Computed values

GePdZr [P21/m], (010) face, t_film = 5.9 Å; r²SCAN; E_vac − E_F 4.2 eV
O4PbTi [I41md], neutral missing O atom (v_O) (next to 1 Pb and 2 Ti), 24-atom supercell, elemental reference states; r²SCAN (remark: doubtful: the cell's symmetry or starting geometry may have kept it from a lower structure); defect formation enthalpy ΔH_f 1.4 eV
anticotunnite lithium oxide, (001) face, t_film = 5.8 Å; r²SCAN; VBM depth below vacuum 3.7 eV
ScSb5Se6Te3, As substituting for Te (site 3 of 3) in a sheet, 1 in 9; HSE (remark: doubtful: the k-mesh, or the interpolation on it, may be too coarse); E_vac − E_F 5.2 eV
FeO6Rb2Se2 [R-3m], neutral missing Se atom (v_Se), calculated in a cell of 44 atoms; Hartree-Fock; total spin moment m_s of the cell 20 μ_B; largest local magnetic moment (spin contribution) 4.654 μ_B
Al3Ni2Pt [P4/mmm], Cd at the Al position (Cd_Al) (14-fold site), 1 of 12 replaced; LDA (VWN); mean density of states in a window of roughly ±0.4 eV centred on E_F 0.414 states/eV per atom
Cs2S3TeY2 [P3m1], neutral missing S atom (v_S) (site 1 of 3), calculated in a cell of 32 atoms; r²SCAN; avg. 1NN radial relaxation around the defect (+ outward, − inward) 0.035 Å; largest atomic shift in the host crystal 0.035 Å
Rh3V [Pm-3m], Co at the vanadium position (Co_V), 1 of 8 replaced; vdW-DF-cx (remark: doubtful: it includes the strain energy of another functional's geometry); substitution energy E_sub 1.9 eV
AlCu4, (110)-oriented slab, roughly 12 Å in thickness, a {210} face of the cubic parent, outermost copper substituted with iridium; HSE; E_vac − E_F 4.6 eV
In3NiSc4 [P4/mmm], Sn at the In position (Sn_In) (site 1 of 2), 1 of 12 replaced; r²SCAN; unit cell dimension a 3.198 Å; length of lattice vector c 16.17 Å; average nearest-neighbor distance at the 12-coordinate dopant site 3.169 Å; relative change in volume per atom 0.031 %
AlCu2Sc3 [P4/mmm]; BLYP; mean density of states in a window of roughly ±0.4 eV centred on E_F 0.773 states/eV per atom
Al8CuTi3 [Imm2], neutral missing Ti atom (v_Ti) (site 2 of 3), 24-atom supercell, elemental reference states; MS-PBEl (remark: doubtful: it includes the strain energy of another functional's geometry); defect formation enthalpy ΔH_f 2.0 eV
Cu4Ni [I4/mmm]; r²SCAN; mean density of states in a window of roughly ±0.4 eV centred on E_F 0.586 states/eV per atom
Ti4W [P21/m], (010) face, t_film = 4.6 Å; r²SCAN; surface energy 2.1 J m-2
Al2CuSr [R-3m], Eu at the Sr position (Eu_Sr), 1 of 8 replaced; r²SCAN; mean density of states in a window of roughly ±0.4 eV centred on E_F 0.555 states/eV per atom; near-E_F spin polarization 14.26 %; total spin moment m_s of the cell 11.55 μ_B; largest local magnetic moment (spin contribution) 7.086 μ_B
GeMo2SiV12 [Fm-3]; PET-OMAD-S (machine-learned potential); formation energy from the elements -0.2 eV per atom